Simulation summary

a-InGaZnO4, Zn atom (bonded to 4 O at 1.92 to 2.12 Å), pristine, quenched model 5
functional: HSE06 on r2SCAN geometries
remark: such values missed their lab check; a learned potential made the glass
C_Q(⁶⁷Zn): 22.6 MHz

anatase TiO2 co-doped with 1 Be and 1 W on Ti sites per 8 formula units, lowest-energy configuration found, zero stress
functional: HSE06 on r2SCAN+rVV10 geometries
remark: the same calculation in r2SCAN+rVV10 missed its lab check; the rutile cell is partly reconstructed; these methods wrongly put other TiO2 phases below rutile
energy relative to rutile: -43.7 meV per formula unit

reaction Nb(SiH3)Cl4(g) → Nb(SiH3)Cl3(g) + Cl(g)
functional: r2SCAN-D4//ωB97X-D3(BJ)
remark: not checked against measurements
bond dissociation energy (BDE) at 0 K: 3.49 eV

gas-phase reaction SiH3(OSiH3) → SiH2(OSiH3) + H
functional: a collision-limit estimate on ωB97M-V//PBE0-D3(BJ)
remark: not checked against measurements
log10 of an upper bound on the high-pressure rate constant in s⁻¹ at 200 °C: -25.8
log10 of an upper bound on the high-pressure rate constant in s⁻¹ at 300 °C: -18.2
log10 of an upper bound on the high-pressure rate constant in s⁻¹ at 400 °C: -12.9